DFT results

[rMS-RPBEl] lanthanum lutetium scandium oxide (La2LuScO6) (P21/c, No. 14) (remark: doubtful: it includes the strain energy of another functional's geometry): formation energy referenced to the Pnma phases of LaLuO3 and LaScO3 = 4.595 meV per atom